Simulation summary

| Formula | Case | Method | Remark | Result |
|---|---|---|---|---|
| gaseous CF4 | name: carbon tetrafluoride | r2SCAN-D4//ωB97X-D3(BJ) | not checked against measurements | AIE (cation is a loosely bound fragment complex) 14.31 eV |
| gaseous FeH(CO)2 | name: dicarbonylhydridoiron | PBE0-D3(BJ)//ωB97X-D3(BJ) | not checked against measurements; a ground state's spin is unsure; a structure keeps a stray imaginary mode | adiabatic IP 7.45 eV |
| gaseous SiH4 | name: silane | B2GP-PLYP-D3(BJ)//ωB97X-D3(BJ) | not checked against measurements | adiabatic ionization potential with rearrangement of the cation 10.85 eV |
| gaseous Ta(NEtMe) | name: (ethylmethylamido)tantalum | ωB97M-V//ωB97X-D3(BJ) | not checked against measurements; a ground state's spin is unsure | adiabatic ionization potential with rearrangement of the cation 6.56 eV |
| gaseous Al(NH2) | name: amidoaluminium | r2SCAN-D4//ωB97X-D3(BJ) | not checked against measurements | adiabatic IP 8.20 eV |
| gaseous ReO3H | name: hydridotrioxorhenium | B2GP-PLYP-D3(BJ)//ωB97X-D3(BJ) | not checked against measurements | adiabatic ionization potential with rearrangement of the cation 9.97 eV; electron affinity at the fixed neutral geometry 1.03 eV; AEA 1.47 eV; anion vertical electron detachment energy (VEDE) 1.67 eV |
| gaseous NH2Cl | name: chloroamine | CCSD(T)//ωB97X-D3(BJ) | not checked against measurements | adiabatic IP 9.63 eV; adiabatic electron affinity (anion is a weakly bound complex of fragments) 1.46 eV; vertical detachment energy of the anion (weakly bound fragments) 4.04 eV |
| gaseous BH2(NH2) | name: aminoborane | CCSD(T)//ωB97X-D3(BJ) | not checked against measurements | adiabatic IP 10.54 eV |
| gaseous CF3COMe | name: 1,1,1-trifluoroacetone | r2SCAN-D4//ωB97X-D3(BJ) | - | adiabatic IP 10.08 eV |
| gaseous CuO | name: copper monoxide | B2GP-PLYP-D3(BJ)//ωB97X-D3(BJ) | this method's mean absolute error is over its lab check's limit | adiabatic IP 9.38 eV |
| gaseous Fe(NH2) | name: amidoiron | ωB97M-V//ωB97X-D3(BJ) | not checked against measurements; a ground state's spin is unsure | adiabatic IP 6.95 eV |
| gaseous AsEt | name: ethylarsenic | ωB97M-V//ωB97X-D3(BJ) | - | adiabatic IP 8.33 eV |
| gaseous GaH2(NH2) | name: amidodihydridogallium | B2GP-PLYP-D3(BJ)//ωB97X-D3(BJ) | not checked against measurements | adiabatic IP 9.14 eV |
| gaseous RuBr2(CO) | name: dibromo(carbonyl)ruthenium | ωB97M-V//ωB97X-D3(BJ) | not checked against measurements; a ground state's spin is unsure | adiabatic IP 9.07 eV |
| gaseous MoO2ClI | name: chloroiododioxomolybdenum | ωB97M-V//ωB97X-D3(BJ) | not checked against measurements; includes a large, rough spin-orbit shift | adiabatic IP 10.02 eV |
| gaseous RuCpMe(CO)2 | name: dicarbonyl(cyclopentadienyl)(methyl)ruthenium | B2GP-PLYP-D3(BJ)//ωB97X-D3(BJ) | not checked against measurements | adiabatic IP 7.91 eV; AEA 0.10 eV; anion vertical electron detachment energy (VEDE) 0.96 eV |